Relaxed structures from a DFT study of these cases:
- a 2-atom Zn cluster on Mo(110), with half a layer of O in threefold hollows (2×1)
- a single Zn adatom on Mo(110), with half a layer of O in threefold hollows (2×1)
- a 3-atom Zn cluster on Mo(110), with half a layer of O in threefold hollows (2×1)
- a 4-atom Zn cluster on Mo(110), with half a layer of O in threefold hollows (2×1)
- a 5-atom Zn cluster on Mo(110), with half a layer of O in threefold hollows (2×1)
- a 6-atom Zn cluster on Mo(110), with half a layer of O in threefold hollows (2×1)

They can include metastable forms and reference structures, such as a clean host or a free molecule. Learned potentials proposed many of the starting structures, and made any amorphous part.

A slab (Mo64O8Zn), relaxed in r2SCAN+rVV10 with the first 32 atoms held:
73
Lattice="10.8912 0 0 -3.6304 10.2683 0 0 0 26.3" pbc="T T F"
Mo 0.908 1.284 2
Mo 3.63 1.284 2
Mo 6.353 1.284 2
Mo 9.076 1.284 2
Mo 0 3.851 2
Mo 2.723 3.851 2
Mo 5.446 3.851 2
Mo 8.168 3.851 2
Mo -0.908 6.418 2
Mo 1.815 6.418 2
Mo 4.538 6.418 2
Mo 7.261 6.418 2
Mo -1.815 8.985 2
Mo 0.908 8.985 2
Mo 3.63 8.985 2
Mo 6.353 8.985 2
Mo 0 0 4.223
Mo 2.723 0 4.223
Mo 5.446 0 4.223
Mo 8.168 0 4.223
Mo -0.908 2.567 4.223
Mo 1.815 2.567 4.223
Mo 4.538 2.567 4.223
Mo 7.261 2.567 4.223
Mo -1.815 5.134 4.223
Mo 0.908 5.134 4.223
Mo 3.63 5.134 4.223
Mo 6.353 5.134 4.223
Mo -2.723 7.701 4.223
Mo 0 7.701 4.223
Mo 2.723 7.701 4.223
Mo 5.446 7.701 4.223
Mo 3.618 1.303 6.44
Mo 9.053 1.292 6.426
Mo 2.708 3.868 6.44
Mo 8.152 3.862 6.425
Mo 1.798 6.429 6.433
Mo 7.246 6.436 6.425
Mo 0.89 8.998 6.432
Mo 6.335 9.004 6.422
Mo 0.902 1.288 6.471
Mo 6.336 1.299 6.494
Mo -0.017 3.854 6.475
Mo 5.447 3.861 6.483
Mo -0.908 6.419 6.483
Mo 4.548 6.431 6.466
Mo -1.817 8.99 6.479
Mo 3.621 8.992 6.485
Mo 5.334 0.073 8.636
Mo 10.778 0.072 8.62
Mo 9.872 2.661 8.627
Mo 3.512 5.233 8.648
Mo 8.977 5.214 8.625
Mo 2.616 7.784 8.638
Mo 8.063 7.779 8.621
Mo 1.807 2.502 8.675
Mo 7.279 2.539 8.693
Mo 4.415 2.649 8.692
Mo 0.931 5.107 8.713
Mo 6.37 5.105 8.68
Mo 0.019 7.667 8.698
Mo 5.463 7.67 8.682
Mo -0.891 10.229 8.698
Mo 4.556 10.239 8.699
O 1.278 0.867 9.813
O 6.748 0.91 9.812
O 0.398 3.455 9.843
O 5.894 3.481 9.831
O -0.508 6.046 9.819
O 5 6.072 9.822
O -1.42 8.604 9.809
O 4.026 8.618 9.811
Zn 2.823 3.9 10.806

A slab (Mo64O8Zn), relaxed in RPBE with the first 32 atoms held:
73
Lattice="10.8912 0 0 -3.6304 10.2683 0 0 0 26.3" pbc="T T F"
Mo 0.908 1.284 2
Mo 3.63 1.284 2
Mo 6.353 1.284 2
Mo 9.076 1.284 2
Mo 0 3.851 2
Mo 2.723 3.851 2
Mo 5.446 3.851 2
Mo 8.168 3.851 2
Mo -0.908 6.418 2
Mo 1.815 6.418 2
Mo 4.538 6.418 2
Mo 7.261 6.418 2
Mo -1.815 8.985 2
Mo 0.908 8.985 2
Mo 3.63 8.985 2
Mo 6.353 8.985 2
Mo 0 0 4.223
Mo 2.723 0 4.223
Mo 5.446 0 4.223
Mo 8.168 0 4.223
Mo -0.908 2.567 4.223
Mo 1.815 2.567 4.223
Mo 4.538 2.567 4.223
Mo 7.261 2.567 4.223
Mo -1.815 5.134 4.223
Mo 0.908 5.134 4.223
Mo 3.63 5.134 4.223
Mo 6.353 5.134 4.223
Mo -2.723 7.701 4.223
Mo 0 7.701 4.223
Mo 2.723 7.701 4.223
Mo 5.446 7.701 4.223
Mo 0.904 1.29 6.521
Mo 3.613 1.302 6.482
Mo 6.337 1.296 6.539
Mo 9.052 1.292 6.463
Mo -0.013 3.855 6.521
Mo 2.706 3.868 6.485
Mo 5.449 3.859 6.525
Mo 8.149 3.863 6.465
Mo -0.908 6.419 6.527
Mo 1.798 6.429 6.475
Mo 4.543 6.424 6.52
Mo 7.243 6.438 6.463
Mo -1.818 8.991 6.525
Mo 0.888 8.999 6.472
Mo 3.622 8.99 6.53
Mo 6.332 9.004 6.461
Mo 5.331 0.077 8.714
Mo 10.774 0.082 8.696
Mo 4.419 2.656 8.749
Mo 9.864 2.659 8.7
Mo 3.503 5.224 8.74
Mo 8.969 5.224 8.698
Mo 2.611 7.79 8.712
Mo 8.059 7.788 8.695
Mo 1.804 2.527 8.772
Mo 7.27 2.542 8.77
Mo 0.917 5.109 8.791
Mo 6.361 5.113 8.758
Mo 0.007 7.676 8.775
Mo 5.452 7.676 8.761
Mo -0.905 10.24 8.776
Mo 4.545 10.243 8.776
O 1.278 0.881 9.93
O 6.748 0.912 9.929
O 0.371 3.465 9.947
O 5.904 3.487 9.946
O -0.51 6.052 9.932
O 5 6.077 9.941
O -1.42 8.612 9.924
O 4.027 8.619 9.925
Zn 2.969 3.863 11.091

A slab (Mo64O8Zn), relaxed in PBEsol with the first 32 atoms held:
73
Lattice="10.8912 0 0 -3.6304 10.2683 0 0 0 26.3" pbc="T T F"
Mo 0.908 1.284 2
Mo 3.63 1.284 2
Mo 6.353 1.284 2
Mo 9.076 1.284 2
Mo 0 3.851 2
Mo 2.723 3.851 2
Mo 5.446 3.851 2
Mo 8.168 3.851 2
Mo -0.908 6.418 2
Mo 1.815 6.418 2
Mo 4.538 6.418 2
Mo 7.261 6.418 2
Mo -1.815 8.985 2
Mo 0.908 8.985 2
Mo 3.63 8.985 2
Mo 6.353 8.985 2
Mo 0 0 4.223
Mo 2.723 0 4.223
Mo 5.446 0 4.223
Mo 8.168 0 4.223
Mo -0.908 2.567 4.223
Mo 1.815 2.567 4.223
Mo 4.538 2.567 4.223
Mo 7.261 2.567 4.223
Mo -1.815 5.134 4.223
Mo 0.908 5.134 4.223
Mo 3.63 5.134 4.223
Mo 6.353 5.134 4.223
Mo -2.723 7.701 4.223
Mo 0 7.701 4.223
Mo 2.723 7.701 4.223
Mo 5.446 7.701 4.223
Mo 0.899 1.288 6.446
Mo 3.615 1.302 6.421
Mo 9.053 1.293 6.405
Mo 2.705 3.869 6.419
Mo 8.15 3.862 6.406
Mo 1.797 6.43 6.413
Mo 4.545 6.431 6.442
Mo 7.245 6.437 6.405
Mo 0.889 9 6.411
Mo 6.333 9.005 6.403
Mo 6.334 1.299 6.471
Mo -0.017 3.856 6.453
Mo 5.445 3.86 6.46
Mo -0.91 6.419 6.46
Mo -1.82 8.991 6.456
Mo 3.619 8.994 6.462
Mo 5.34 0.082 8.598
Mo 10.782 0.082 8.579
Mo 1.791 2.509 8.633
Mo 7.268 2.542 8.647
Mo 4.424 2.655 8.643
Mo 9.874 2.668 8.586
Mo 6.359 5.111 8.635
Mo 3.518 5.25 8.605
Mo 8.979 5.224 8.583
Mo 5.451 7.678 8.635
Mo 2.62 7.795 8.597
Mo 8.068 7.789 8.581
Mo 0.919 5.109 8.669
Mo 0.008 7.672 8.652
Mo -0.903 10.234 8.651
Mo 4.545 10.245 8.652
O 1.292 0.867 9.77
O 6.759 0.913 9.771
O 0.397 3.456 9.799
O 5.907 3.484 9.787
O -0.498 6.047 9.774
O 5.007 6.075 9.779
O -1.409 8.606 9.766
O 4.037 8.621 9.766
Zn 2.894 3.855 10.734

A slab (Mo64O8Zn2), relaxed in r2SCAN+rVV10 with the first 32 atoms held:
74
Lattice="10.8912 0 0 -3.6304 10.2683 0 0 0 26.3" pbc="T T F"
Mo 0.908 1.284 2
Mo 3.63 1.284 2
Mo 6.353 1.284 2
Mo 9.076 1.284 2
Mo 0 3.851 2
Mo 2.723 3.851 2
Mo 5.446 3.851 2
Mo 8.168 3.851 2
Mo -0.908 6.418 2
Mo 1.815 6.418 2
Mo 4.538 6.418 2
Mo 7.261 6.418 2
Mo -1.815 8.985 2
Mo 0.908 8.985 2
Mo 3.63 8.985 2
Mo 6.353 8.985 2
Mo 0 0 4.223
Mo 2.723 0 4.223
Mo 5.446 0 4.223
Mo 8.168 0 4.223
Mo -0.908 2.567 4.223
Mo 1.815 2.567 4.223
Mo 4.538 2.567 4.223
Mo 7.261 2.567 4.223
Mo -1.815 5.134 4.223
Mo 0.908 5.134 4.223
Mo 3.63 5.134 4.223
Mo 6.353 5.134 4.223
Mo -2.723 7.701 4.223
Mo 0 7.701 4.223
Mo 2.723 7.701 4.223
Mo 5.446 7.701 4.223
Mo 3.619 1.298 6.439
Mo 9.062 1.309 6.426
Mo 2.716 3.862 6.442
Mo 8.146 3.859 6.424
Mo 1.798 6.441 6.429
Mo 7.245 6.433 6.422
Mo 0.89 8.997 6.437
Mo 6.335 9 6.419
Mo 0.9 1.279 6.465
Mo 6.338 1.298 6.492
Mo -0.001 3.849 6.465
Mo 5.436 3.862 6.498
Mo -0.921 6.421 6.474
Mo 4.532 6.434 6.484
Mo -1.814 8.984 6.478
Mo 3.65 9.01 6.459
Mo 5.336 0.087 8.645
Mo 10.79 0.072 8.607
Mo 9.873 2.652 8.617
Mo 0.862 5.058 8.627
Mo 8.963 5.22 8.624
Mo 2.616 7.813 8.636
Mo 8.077 7.775 8.623
Mo 1.815 2.495 8.679
Mo 7.276 2.538 8.695
Mo 4.42 2.642 8.709
Mo 6.375 5.101 8.685
Mo 3.512 5.239 8.679
Mo 0.05 7.659 8.74
Mo 5.462 7.67 8.678
Mo -0.882 10.211 8.702
Mo 4.549 10.237 8.678
O 1.292 0.846 9.81
O 6.755 0.914 9.816
O 0.421 3.422 9.842
O 5.886 3.476 9.841
O -0.502 6.002 9.842
O 5.036 6.061 9.834
O -1.416 8.588 9.823
O 4.091 8.634 9.824
Zn 2.718 3.892 10.836
Zn 2 6.38 10.775

A slab (Mo64O8Zn2), relaxed in RPBE with the first 32 atoms held:
74
Lattice="10.8912 0 0 -3.6304 10.2683 0 0 0 26.3" pbc="T T F"
Mo 0.908 1.284 2
Mo 3.63 1.284 2
Mo 6.353 1.284 2
Mo 9.076 1.284 2
Mo 0 3.851 2
Mo 2.723 3.851 2
Mo 5.446 3.851 2
Mo 8.168 3.851 2
Mo -0.908 6.418 2
Mo 1.815 6.418 2
Mo 4.538 6.418 2
Mo 7.261 6.418 2
Mo -1.815 8.985 2
Mo 0.908 8.985 2
Mo 3.63 8.985 2
Mo 6.353 8.985 2
Mo 0 0 4.223
Mo 2.723 0 4.223
Mo 5.446 0 4.223
Mo 8.168 0 4.223
Mo -0.908 2.567 4.223
Mo 1.815 2.567 4.223
Mo 4.538 2.567 4.223
Mo 7.261 2.567 4.223
Mo -1.815 5.134 4.223
Mo 0.908 5.134 4.223
Mo 3.63 5.134 4.223
Mo 6.353 5.134 4.223
Mo -2.723 7.701 4.223
Mo 0 7.701 4.223
Mo 2.723 7.701 4.223
Mo 5.446 7.701 4.223
Mo 0.903 1.285 6.517
Mo 3.614 1.298 6.484
Mo 6.338 1.296 6.537
Mo 9.058 1.306 6.463
Mo 0.001 3.852 6.513
Mo 2.711 3.863 6.491
Mo 5.437 3.861 6.542
Mo 8.144 3.86 6.461
Mo -0.917 6.423 6.521
Mo 1.796 6.44 6.475
Mo 4.532 6.429 6.527
Mo 7.242 6.435 6.461
Mo -1.815 8.985 6.526
Mo 0.89 8.998 6.481
Mo 3.642 9.002 6.511
Mo 6.333 9.002 6.459
Mo 5.332 0.091 8.721
Mo 10.785 0.083 8.684
Mo 9.869 2.658 8.689
Mo 0.87 5.08 8.733
Mo 3.507 5.242 8.749
Mo 8.955 5.223 8.693
Mo 2.608 7.802 8.73
Mo 8.069 7.788 8.698
Mo 1.811 2.518 8.779
Mo 7.269 2.54 8.772
Mo 4.426 2.638 8.779
Mo 6.364 5.104 8.762
Mo 0.028 7.667 8.813
Mo 5.456 7.676 8.756
Mo -0.897 10.227 8.783
Mo 4.539 10.239 8.756
O 1.288 0.861 9.931
O 6.759 0.914 9.931
O 0.39 3.439 9.945
O -0.528 6.012 9.944
O -1.419 8.597 9.94
O 4.096 8.636 9.943
O 5.897 3.479 9.96
O 5.044 6.069 9.953
Zn 2.128 6.367 11.035
Zn 2.936 3.804 11.085

A slab (Mo64O8Zn2), relaxed in PBEsol with the first 32 atoms held:
74
Lattice="10.8912 0 0 -3.6304 10.2683 0 0 0 26.3" pbc="T T F"
Mo 0.908 1.284 2
Mo 3.63 1.284 2
Mo 6.353 1.284 2
Mo 9.076 1.284 2
Mo 0 3.851 2
Mo 2.723 3.851 2
Mo 5.446 3.851 2
Mo 8.168 3.851 2
Mo -0.908 6.418 2
Mo 1.815 6.418 2
Mo 4.538 6.418 2
Mo 7.261 6.418 2
Mo -1.815 8.985 2
Mo 0.908 8.985 2
Mo 3.63 8.985 2
Mo 6.353 8.985 2
Mo 0 0 4.223
Mo 2.723 0 4.223
Mo 5.446 0 4.223
Mo 8.168 0 4.223
Mo -0.908 2.567 4.223
Mo 1.815 2.567 4.223
Mo 4.538 2.567 4.223
Mo 7.261 2.567 4.223
Mo -1.815 5.134 4.223
Mo 0.908 5.134 4.223
Mo 3.63 5.134 4.223
Mo 6.353 5.134 4.223
Mo -2.723 7.701 4.223
Mo 0 7.701 4.223
Mo 2.723 7.701 4.223
Mo 5.446 7.701 4.223
Mo 0.898 1.281 6.444
Mo 3.616 1.298 6.422
Mo 9.059 1.308 6.406
Mo -0.004 3.85 6.443
Mo 2.713 3.862 6.425
Mo 8.144 3.859 6.404
Mo 1.796 6.441 6.413
Mo 7.243 6.433 6.403
Mo 0.889 8.999 6.418
Mo 3.645 9.011 6.436
Mo 6.335 9.002 6.401
Mo 6.334 1.302 6.471
Mo 5.433 3.864 6.474
Mo -0.92 6.424 6.455
Mo 4.533 6.435 6.457
Mo -1.817 8.984 6.457
Mo 5.341 0.098 8.609
Mo 10.794 0.082 8.568
Mo 1.801 2.501 8.641
Mo 9.877 2.659 8.576
Mo 0.85 5.059 8.597
Mo 6.366 5.105 8.642
Mo 8.963 5.228 8.583
Mo 3.521 5.256 8.631
Mo 5.453 7.676 8.632
Mo 2.625 7.831 8.597
Mo 8.081 7.786 8.584
Mo 4.537 10.243 8.632
Mo 7.267 2.542 8.651
Mo 4.429 2.649 8.666
Mo 0.039 7.662 8.697
Mo -0.893 10.218 8.658
O 1.303 0.848 9.771
O 6.768 0.917 9.775
O 0.412 3.421 9.799
O 5.897 3.476 9.8
O -0.508 6.006 9.796
O 5.047 6.066 9.792
O -1.407 8.589 9.78
O 4.104 8.637 9.783
Zn 2.053 6.358 10.708
Zn 2.819 3.86 10.763

A slab (Mo64O8Zn3), relaxed in r2SCAN+rVV10 with the first 32 atoms held:
75
Lattice="10.8912 0 0 -3.6304 10.2683 0 0 0 26.3" pbc="T T F"
Mo 0.908 1.284 2
Mo 3.63 1.284 2
Mo 6.353 1.284 2
Mo 9.076 1.284 2
Mo 0 3.851 2
Mo 2.723 3.851 2
Mo 5.446 3.851 2
Mo 8.168 3.851 2
Mo -0.908 6.418 2
Mo 1.815 6.418 2
Mo 4.538 6.418 2
Mo 7.261 6.418 2
Mo -1.815 8.985 2
Mo 0.908 8.985 2
Mo 3.63 8.985 2
Mo 6.353 8.985 2
Mo 0 0 4.223
Mo 2.723 0 4.223
Mo 5.446 0 4.223
Mo 8.168 0 4.223
Mo -0.908 2.567 4.223
Mo 1.815 2.567 4.223
Mo 4.538 2.567 4.223
Mo 7.261 2.567 4.223
Mo -1.815 5.134 4.223
Mo 0.908 5.134 4.223
Mo 3.63 5.134 4.223
Mo 6.353 5.134 4.223
Mo -2.723 7.701 4.223
Mo 0 7.701 4.223
Mo 2.723 7.701 4.223
Mo 5.446 7.701 4.223
Mo 3.619 1.298 6.448
Mo 9.061 1.306 6.423
Mo 2.717 3.858 6.445
Mo 8.155 3.876 6.424
Mo 1.807 6.435 6.433
Mo 7.239 6.43 6.42
Mo 0.891 9.012 6.436
Mo 6.334 8.997 6.42
Mo 0.902 1.276 6.467
Mo 6.363 1.319 6.468
Mo -0.001 3.845 6.469
Mo 5.438 3.861 6.499
Mo -0.903 6.423 6.472
Mo 4.521 6.437 6.498
Mo -1.826 8.991 6.476
Mo 3.629 9.013 6.479
Mo 5.328 0.12 8.649
Mo 10.8 0.074 8.614
Mo 9.885 2.649 8.611
Mo 0.878 5.071 8.646
Mo 8.957 5.204 8.616
Mo 8.057 7.777 8.627
Mo 1.823 2.488 8.692
Mo 7.27 2.531 8.679
Mo 4.421 2.651 8.728
Mo 6.373 5.094 8.692
Mo 3.52 5.232 8.685
Mo -0.024 7.62 8.658
Mo 5.469 7.663 8.685
Mo 2.613 7.806 8.662
Mo -0.861 10.207 8.747
Mo 4.549 10.233 8.678
O 1.293 0.841 9.83
O 6.825 0.928 9.834
O 0.424 3.419 9.844
O 5.889 3.48 9.848
O -0.51 5.984 9.828
O 5.022 6.056 9.844
O -1.431 8.555 9.841
O 4.131 8.622 9.836
Zn 1.242 8.855 10.8
Zn 2.687 3.911 10.85
Zn 2.006 6.377 10.885

A slab (Mo64O8Zn3), relaxed in RPBE with the first 32 atoms held:
75
Lattice="10.8912 0 0 -3.6304 10.2683 0 0 0 26.3" pbc="T T F"
Mo 0.908 1.284 2
Mo 3.63 1.284 2
Mo 6.353 1.284 2
Mo 9.076 1.284 2
Mo 0 3.851 2
Mo 2.723 3.851 2
Mo 5.446 3.851 2
Mo 8.168 3.851 2
Mo -0.908 6.418 2
Mo 1.815 6.418 2
Mo 4.538 6.418 2
Mo 7.261 6.418 2
Mo -1.815 8.985 2
Mo 0.908 8.985 2
Mo 3.63 8.985 2
Mo 6.353 8.985 2
Mo 0 0 4.223
Mo 2.723 0 4.223
Mo 5.446 0 4.223
Mo 8.168 0 4.223
Mo -0.908 2.567 4.223
Mo 1.815 2.567 4.223
Mo 4.538 2.567 4.223
Mo 7.261 2.567 4.223
Mo -1.815 5.134 4.223
Mo 0.908 5.134 4.223
Mo 3.63 5.134 4.223
Mo 6.353 5.134 4.223
Mo -2.723 7.701 4.223
Mo 0 7.701 4.223
Mo 2.723 7.701 4.223
Mo 5.446 7.701 4.223
Mo 0.905 1.281 6.516
Mo 3.617 1.298 6.493
Mo 6.357 1.308 6.518
Mo 9.057 1.306 6.458
Mo 0.001 3.849 6.515
Mo 2.712 3.859 6.491
Mo 5.44 3.858 6.54
Mo 8.151 3.874 6.461
Mo -0.903 6.422 6.515
Mo 1.803 6.436 6.482
Mo 4.519 6.432 6.545
Mo 7.236 6.431 6.456
Mo -1.824 8.991 6.519
Mo 0.891 9.008 6.479
Mo 3.626 9.005 6.526
Mo 6.331 8.999 6.458
Mo 5.323 0.096 8.739
Mo 10.789 0.091 8.686
Mo 9.878 2.652 8.682
Mo 0.885 5.084 8.749
Mo 8.954 5.22 8.685
Mo -0.029 7.64 8.744
Mo 8.049 7.782 8.695
Mo 1.818 2.51 8.789
Mo 7.263 2.533 8.754
Mo 4.427 2.647 8.79
Mo 6.366 5.101 8.766
Mo 3.518 5.216 8.756
Mo 5.46 7.669 8.76
Mo 2.602 7.804 8.754
Mo -0.884 10.218 8.816
Mo 4.542 10.239 8.755
O 1.287 0.852 9.947
O 6.821 0.929 9.949
O 0.394 3.434 9.946
O -0.518 6 9.934
O -1.443 8.566 9.946
O 5.903 3.483 9.96
O 5.027 6.061 9.959
O 4.147 8.632 9.958
Zn 2.914 3.793 11.094
Zn 1.358 8.803 11.06
Zn 2.21 6.305 11.167

A slab (Mo64O8Zn3), relaxed in PBEsol with the first 32 atoms held:
75
Lattice="10.8912 0 0 -3.6304 10.2683 0 0 0 26.3" pbc="T T F"
Mo 0.908 1.284 2
Mo 3.63 1.284 2
Mo 6.353 1.284 2
Mo 9.076 1.284 2
Mo 0 3.851 2
Mo 2.723 3.851 2
Mo 5.446 3.851 2
Mo 8.168 3.851 2
Mo -0.908 6.418 2
Mo 1.815 6.418 2
Mo 4.538 6.418 2
Mo 7.261 6.418 2
Mo -1.815 8.985 2
Mo 0.908 8.985 2
Mo 3.63 8.985 2
Mo 6.353 8.985 2
Mo 0 0 4.223
Mo 2.723 0 4.223
Mo 5.446 0 4.223
Mo 8.168 0 4.223
Mo -0.908 2.567 4.223
Mo 1.815 2.567 4.223
Mo 4.538 2.567 4.223
Mo 7.261 2.567 4.223
Mo -1.815 5.134 4.223
Mo 0.908 5.134 4.223
Mo 3.63 5.134 4.223
Mo 6.353 5.134 4.223
Mo -2.723 7.701 4.223
Mo 0 7.701 4.223
Mo 2.723 7.701 4.223
Mo 5.446 7.701 4.223
Mo 0.901 1.277 6.444
Mo 3.616 1.298 6.429
Mo 6.358 1.318 6.445
Mo 9.059 1.306 6.402
Mo -0.003 3.845 6.446
Mo 2.714 3.858 6.426
Mo 8.153 3.874 6.403
Mo -0.905 6.421 6.448
Mo 1.803 6.434 6.416
Mo 7.238 6.431 6.399
Mo 0.89 9.012 6.418
Mo 6.333 8.998 6.4
Mo 5.435 3.862 6.475
Mo 4.519 6.438 6.472
Mo -1.825 8.991 6.455
Mo 3.626 9.013 6.454
Mo 5.337 0.129 8.611
Mo 10.801 0.084 8.571
Mo 7.261 2.537 8.631
Mo 9.887 2.652 8.57
Mo 0.867 5.069 8.612
Mo 6.365 5.101 8.645
Mo 3.528 5.246 8.639
Mo 8.957 5.215 8.571
Mo -0.038 7.62 8.617
Mo 5.461 7.669 8.638
Mo 2.623 7.819 8.624
Mo 8.058 7.785 8.584
Mo 4.539 10.239 8.629
Mo 1.81 2.492 8.652
Mo 4.429 2.658 8.684
Mo -0.872 10.21 8.702
O 1.302 0.84 9.787
O 6.835 0.931 9.79
O 0.415 3.417 9.797
O 5.9 3.481 9.802
O -0.512 5.982 9.784
O 5.036 6.06 9.8
O -1.429 8.557 9.796
O 4.144 8.627 9.793
Zn 1.254 8.843 10.734
Zn 2.779 3.88 10.78
Zn 2.065 6.358 10.807

A slab (Mo64O8Zn4), relaxed in r2SCAN+rVV10 with the first 32 atoms held:
76
Lattice="10.8912 0 0 -3.6304 10.2683 0 0 0 26.3" pbc="T T F"
Mo 0.908 1.284 2
Mo 3.63 1.284 2
Mo 6.353 1.284 2
Mo 9.076 1.284 2
Mo 0 3.851 2
Mo 2.723 3.851 2
Mo 5.446 3.851 2
Mo 8.168 3.851 2
Mo -0.908 6.418 2
Mo 1.815 6.418 2
Mo 4.538 6.418 2
Mo 7.261 6.418 2
Mo -1.815 8.985 2
Mo 0.908 8.985 2
Mo 3.63 8.985 2
Mo 6.353 8.985 2
Mo 0 0 4.223
Mo 2.723 0 4.223
Mo 5.446 0 4.223
Mo 8.168 0 4.223
Mo -0.908 2.567 4.223
Mo 1.815 2.567 4.223
Mo 4.538 2.567 4.223
Mo 7.261 2.567 4.223
Mo -1.815 5.134 4.223
Mo 0.908 5.134 4.223
Mo 3.63 5.134 4.223
Mo 6.353 5.134 4.223
Mo -2.723 7.701 4.223
Mo 0 7.701 4.223
Mo 2.723 7.701 4.223
Mo 5.446 7.701 4.223
Mo 3.627 1.296 6.445
Mo 9.054 1.297 6.436
Mo 2.716 3.88 6.435
Mo 8.158 3.87 6.43
Mo 1.802 6.433 6.442
Mo 7.247 6.436 6.43
Mo 6.341 9.006 6.433
Mo 0.908 1.282 6.454
Mo 6.334 1.292 6.511
Mo -0.004 3.86 6.462
Mo 5.444 3.866 6.492
Mo -0.911 6.425 6.488
Mo 4.552 6.443 6.467
Mo -1.828 8.988 6.481
Mo 0.894 9.004 6.451
Mo 3.608 9.003 6.489
Mo 10.761 0.082 8.648
Mo 1.766 2.481 8.584
Mo 9.858 2.681 8.621
Mo 8.988 5.213 8.646
Mo 2.616 7.788 8.639
Mo 8.062 7.778 8.628
Mo 5.327 0.11 8.73
Mo 7.29 2.525 8.717
Mo 4.425 2.694 8.701
Mo 0.957 5.098 8.716
Mo 6.376 5.092 8.695
Mo 3.533 5.23 8.683
Mo 0.031 7.648 8.724
Mo 5.462 7.646 8.7
Mo -0.899 10.199 8.701
Mo 4.543 10.201 8.71
O -0.507 6.026 9.832
O -1.439 8.549 9.828
O 4.006 8.566 9.834
O 1.361 0.856 9.9
O 6.813 0.891 9.901
O 0.489 3.441 9.885
O 5.94 3.486 9.862
O 4.996 6.052 9.851
Zn 2.719 3.843 10.828
Zn 9.391 1.239 10.86
Zn 3.468 1.407 10.876
Zn 0.724 2.111 11.639

A slab (Mo64O8Zn4), relaxed in r2SCAN+rVV10 with the first 32 atoms held:
76
Lattice="10.8912 0 0 -3.6304 10.2683 0 0 0 26.3" pbc="T T F"
Mo 0.908 1.284 2
Mo 3.63 1.284 2
Mo 6.353 1.284 2
Mo 9.076 1.284 2
Mo 0 3.851 2
Mo 2.723 3.851 2
Mo 5.446 3.851 2
Mo 8.168 3.851 2
Mo -0.908 6.418 2
Mo 1.815 6.418 2
Mo 4.538 6.418 2
Mo 7.261 6.418 2
Mo -1.815 8.985 2
Mo 0.908 8.985 2
Mo 3.63 8.985 2
Mo 6.353 8.985 2
Mo 0 0 4.223
Mo 2.723 0 4.223
Mo 5.446 0 4.223
Mo 8.168 0 4.223
Mo -0.908 2.567 4.223
Mo 1.815 2.567 4.223
Mo 4.538 2.567 4.223
Mo 7.261 2.567 4.223
Mo -1.815 5.134 4.223
Mo 0.908 5.134 4.223
Mo 3.63 5.134 4.223
Mo 6.353 5.134 4.223
Mo -2.723 7.701 4.223
Mo 0 7.701 4.223
Mo 2.723 7.701 4.223
Mo 5.446 7.701 4.223
Mo 3.623 1.296 6.443
Mo 9.06 1.307 6.426
Mo 2.715 3.862 6.43
Mo 8.155 3.874 6.446
Mo 1.802 6.442 6.435
Mo 7.237 6.432 6.428
Mo 0.904 9.004 6.45
Mo 6.342 9.011 6.427
Mo 0.901 1.286 6.471
Mo 6.35 1.297 6.501
Mo -0.004 3.857 6.484
Mo 5.441 3.868 6.504
Mo -0.918 6.417 6.478
Mo 4.535 6.448 6.485
Mo -1.831 8.986 6.464
Mo 3.623 9.009 6.494
Mo 10.784 0.111 8.616
Mo 9.88 2.64 8.642
Mo 3.498 5.207 8.617
Mo 8.964 5.262 8.649
Mo 8.068 7.77 8.632
Mo 5.326 0.079 8.71
Mo 1.802 2.499 8.672
Mo 7.29 2.524 8.709
Mo 4.433 2.64 8.674
Mo 0.929 5.071 8.697
Mo 6.373 5.091 8.73
Mo -0.011 7.662 8.67
Mo 5.449 7.651 8.678
Mo 2.607 7.765 8.711
Mo -0.912 10.186 8.689
Mo 4.561 10.218 8.692
O 6.813 0.897 9.845
O 0.401 3.445 9.844
O -1.438 8.543 9.841
O 1.327 0.851 9.856
O 5.923 3.473 9.862
O -0.443 5.992 9.92
O 4.102 8.621 9.851
O 5.053 6.086 9.965
Zn 3.71 1.206 10.839
Zn 3.114 3.642 10.894
Zn 1.268 7.086 10.955
Zn 3.417 6.04 11.211

A slab (Mo64O8Zn4), relaxed in r2SCAN+rVV10 with the first 32 atoms held:
76
Lattice="10.8912 0 0 -3.6304 10.2683 0 0 0 26.3" pbc="T T F"
Mo 0.908 1.284 2
Mo 3.63 1.284 2
Mo 6.353 1.284 2
Mo 9.076 1.284 2
Mo 0 3.851 2
Mo 2.723 3.851 2
Mo 5.446 3.851 2
Mo 8.168 3.851 2
Mo -0.908 6.418 2
Mo 1.815 6.418 2
Mo 4.538 6.418 2
Mo 7.261 6.418 2
Mo -1.815 8.985 2
Mo 0.908 8.985 2
Mo 3.63 8.985 2
Mo 6.353 8.985 2
Mo 0 0 4.223
Mo 2.723 0 4.223
Mo 5.446 0 4.223
Mo 8.168 0 4.223
Mo -0.908 2.567 4.223
Mo 1.815 2.567 4.223
Mo 4.538 2.567 4.223
Mo 7.261 2.567 4.223
Mo -1.815 5.134 4.223
Mo 0.908 5.134 4.223
Mo 3.63 5.134 4.223
Mo 6.353 5.134 4.223
Mo -2.723 7.701 4.223
Mo 0 7.701 4.223
Mo 2.723 7.701 4.223
Mo 5.446 7.701 4.223
Mo 3.61 1.306 6.44
Mo 9.071 1.301 6.445
Mo 2.706 3.864 6.439
Mo 8.159 3.87 6.436
Mo 1.809 6.439 6.425
Mo 7.246 6.442 6.437
Mo 0.892 9.002 6.432
Mo 6.34 9.005 6.44
Mo 0.893 1.306 6.51
Mo 6.344 1.281 6.464
Mo -0.005 3.864 6.512
Mo 5.43 3.85 6.467
Mo -0.905 6.439 6.481
Mo 4.524 6.418 6.48
Mo -1.807 9.006 6.474
Mo 3.628 8.989 6.483
Mo 5.334 0.075 8.625
Mo 4.424 2.665 8.638
Mo 3.545 5.25 8.648
Mo 2.632 7.779 8.641
Mo 10.786 0.096 8.655
Mo 1.853 2.534 8.742
Mo 7.253 2.462 8.651
Mo 9.841 2.667 8.712
Mo 0.947 5.101 8.673
Mo 6.339 5.064 8.658
Mo 8.945 5.24 8.657
Mo 0.006 7.649 8.686
Mo 5.485 7.661 8.712
Mo 8.065 7.809 8.658
Mo -0.889 10.217 8.704
Mo 4.569 10.205 8.713
O 6.732 0.838 9.815
O 1.313 0.904 9.837
O -1.355 8.608 9.847
O 4.032 8.589 9.831
O 5.907 3.404 9.889
O -0.4 6.01 9.916
O 5.008 6.008 9.918
O 0.495 3.493 9.974
Zn 7.975 3.905 10.746
Zn 6.991 6.667 10.848
Zn -0.512 4.437 11.421
Zn 8.655 5.851 12.362
